We ran PBEsol on V2ZrSrO8 (space group No. 164) and found that its elastic constant C33 is 108.9 GPa, its elastic constant C44 is 20.73 GPa, its Poisson's ratio (Hill average) is 0.346, its longitudinal speed of sound in a polycrystal is 5.455 km/s, its transverse speed of sound in a polycrystal is 2.649 km/s and its elastic Debye temperature is 355.4 K.